We ran r2SCAN+rVV10 on triclinic C28H14Cl2N4 (P-1) and found that its m* of holes at 7° from the a-axis is 0.30 m0 and its hole mass 19° off the c-axis is 1.2 m0.
When HgIF (P21/m) is calculated with r2SCAN+rVV10, the mh* along b is 0.33 m0, the m* of holes at 12° from the a-axis is 1.1 m0 and the hole eff. mass (12° from ab-plane normal) is 3.0 m0.
We ran r2SCAN+U on Ba7Ca2Mn3Cr2O20 (C2/m) and found that its mh* along b is 4.9 m0.
We ran DFT (r2SCAN) on triclinic Rb2Pu3AsO12 (P1) and found that its hole mass 5° off [1−10] is 2.9 m0, its hole mass 6° off [110] is 4.6 m0 and its hole eff. mass (8° from ab-plane normal) is 24 m0.